Simulation summary

Formula & Symmetry & System & Method & Remark & Result \\
\hline
BiFe$_{2}$NaO$_{6}$ & R3 & neutral point defect v$_{\mathrm{Fe}}$ (site 1 of 2), 40-atom cell & r²SCAN+rVV10 & - & total magnetic moment per cell 24 μ_B; largest single-site spin moment (m$_{max}$) 3.433 μ_B \\
(001)-oriented CdRb$_{2}$O$_{2}$ surface & Pbcn & 12.6 Å film & SG4 & doubtful: it includes the strain energy of another functional's geometry & surface energy σ 0.33 J/m² \\
GaInBa$_{2}$O$_{5}$ & Cm & - & DFT-r2SCAN & - & electron effective mass m* 0.35 m_e \\
MoTa$_{6}$C$_{7}$ & C2/m & neutral point defect v$_{\mathrm{Ta}}$ (site 1 of 3), 42-atom cell, from the pure elements & DFT-r2SCAN & - & formation enthalpy 3.40 eV \\
HfZr2Cu & P4/mmm & (110) surface, 4.4 Å film & optB88-vdW & doubtful: it includes the strain energy of another functional's geometry & surface energy σ 1.69 J/m² \\
NbTi$_{2}$Mg & P4/mmm & point defect Hf$_{\mathrm{Ti}}$, 1 in 16 & DFT-HSE06 & - & DOS within ~0.4 eV of E$_{F}$ 0.948 states/eV per atom \\
cubic calcium metasilicate perovskite & Pm$\bar{3}$m & point defect Y$_{\mathrm{Ca}}$, 12.5% Y & DD-RSH-CAM & doubtful: the cell's symmetry or starting geometry may have kept it from a lower structure & calculated widest DOS gap near the Fermi level E$_{F}$ 6.395 eV \\
(100)-oriented Pb$_{3}$SSe$_{2}$ surface & P2$_{1}$/m & 14.8 Å film & SevenNet-0 (machine-learned potential) & - & surface energy σ 0.24 J/m² \\